First-principles data

TASK on r²SCAN+rVV10 geometries predicts that 2H-WS2 (space group P63/mmc) with Hf replacing 4.17% of the W atoms (7.7×10²⁰ cm⁻³) (bulk layered crystal, periodic array of neutral dopants, at the undoped r2SCAN+rVV10 lattice, no spin-orbit coupling) (remark: not checked against measurements; its carriers just fill a band of the ordered array, and might be free in a random alloy) has a shift on doping of the lowest level into which the valence band edge splits of -0.733 eV, a spectral weight of the lowest level into which the valence band edge splits of 11 %, a shift on doping of the second-lowest level into which the valence band edge splits of 0.160 eV and a spectral weight of the second-lowest level into which the valence band edge splits of 87 %.

HSE06 on r²SCAN geometries gives heavily zinc-doped BAs (F-43m, 1.1×10²¹ dopant atoms/cm³ on 3.12% of the boron sites) (periodic array of neutral dopants, at the undoped r2SCAN lattice, no spin-orbit coupling) (remark: not checked against measurements) a shift on doping of the lowest level into which the valence band edge splits of -1.057 eV, a spectral weight of the lowest level into which the valence band edge splits of 12 %, a shift on doping of the second-lowest level into which the valence band edge splits of 0.270 eV and a spectral weight of the second-lowest level into which the valence band edge splits of 85 %.